Within r²SCAN, Ga3In3N5As [No. 8] is found to have a mean distance from Ga to its 3 nearest neighbours of 2.048 Å.
GaIn3Tl4C6 [No. 6] was studied in r²SCAN, where its mean distance from Ga to its 3 nearest neighbours equals 2.143 Å and its mean distance from Tl to its 3 nearest neighbours equals 2.318 Å.